Computed values

We ran rMS-RPBEl on AgHfBi2Te4 (space group P2/m) (at 2 GPa) and found that its density of electronic states g(E) within roughly 0.2 eV on either side of the Fermi level is 0.842 states/eV per atom.

We ran DFT (r2SCAN) on Ni5GaP (space group P4/mmm) and found that its density of electronic states g(E) within roughly 0.2 eV on either side of the Fermi level is 0.169 states/eV per atom.